Simulation summary

BeCd$_{4}$SSe$_{4}$ (R3m, no. 160) | r2SCAN | frequency of the lowest Γ-point optical mode (negative values denote imaginary frequencies) 25.05 cm-1 | direction-averaged optical dielectric constant 6.146 | long-wavelength refractive index n$_{∞}$ averaged over polarisation directions 2.479
MgZn$_{5}$Se$_{6}$ (P3m1, no. 156) | r2SCAN | frequency of the lowest Γ-point optical mode (negative values denote imaginary frequencies) 29.99 cm-1 | direction-averaged optical dielectric constant 5.924 | long-wavelength refractive index n$_{∞}$ averaged over polarisation directions 2.434 | birefringence n$_{∥}$ − n$_{⊥}$ relative to the optic axis -0.007
RbKCsRhH$_{6}$ (P3m1, no. 156) | r2SCAN | frequency of the lowest Γ-point optical mode (negative values denote imaginary frequencies) 32.22 cm-1 | direction-averaged optical dielectric constant 2.546 | long-wavelength refractive index n$_{∞}$ averaged over polarisation directions 1.596 | birefringence n$_{∥}$ − n$_{⊥}$ relative to the optic axis 0.020
Cs$_{2}$TeI$_{4}$ (I4/mmm, no. 139) | HISS | frequency of the lowest Γ-point optical mode (negative values denote imaginary frequencies) 17.89 cm-1